ωB97M-V//r2SCAN+rVV10 predicts that WF6 adsorbed on α-cristobalite SiO2(101) with 4.9 Si-CH3 per nm² (coverage 0.61 per nm², intact) (remark: not checked against measurements; at best metastable, as a reacted form is lower in r2SCAN+rVV10) has an electronic adsorption energy ΔE_ads, exothermic negative of -0.26 eV.